Simulation summary

formula  space group  case  method  remark  result  experimental value
rhombohedral TiO$_{3}$  R-3c  on the lattice of IrO3  DFT-r2SCAN  -  spin polarisation near the Fermi level -99.99 %  -
cubic AgNi$_{7}$  Fm-3m  -  DFT (LDA)  -  spin polarisation near the Fermi level -75.00 %; largest spin moment on one atom 0.604 μB  -
monoclinic Al$_{2}$PdCuZr$_{2}$  C2/m  -  DFT-r2SCAN  -  spin polarisation near the Fermi level 12.29 %; highest zone-centre vibration of the computed cell 428.2 cm⁻¹; largest spin moment on one atom 0.709 μB  -
L12 NiPt$_{3}$  Pm-3m  +2.25% shear strain between [110] and [001]  optB88-vdW  doubtful  spin polarisation near the Fermi level -42.92 %; energy relative to the unstrained cell 2.189 meV/atom  -
CrFe2Ir9  P-3m1  -  DFT-r2SCAN  -  spin polarisation near the Fermi level 32.79 %; highest zone-centre vibration of the computed cell 231.9 cm⁻¹; largest spin moment on one atom 3.318 μB  -
TiN  Pm-3m  -  DFT-r2SCAN  -  spin polarisation near the Fermi level -21.57 %; largest spin moment on one atom 0.370 μB; Drude plasma energy (mean over directions) 3.244 eV; resistivity times mean free path, ρλ (mean over directions) 16.13 10⁻¹⁶ Ω m²  TiN (Fm-3m): plasma energy = 7 eV
hexagonal TiW$_{3}$C$_{4}$  P-6m2  -  DFT-PBEsol  -  spin polarisation near the Fermi level 22.30 %  -
hexagonal FeVSb  P6$_{3}$/mmc  -3% uniaxial strain along [1-100]  optB86b-vdW  doubtful  spin polarisation near the Fermi level 3.99 %; largest spin moment on one atom 0.127 μB  -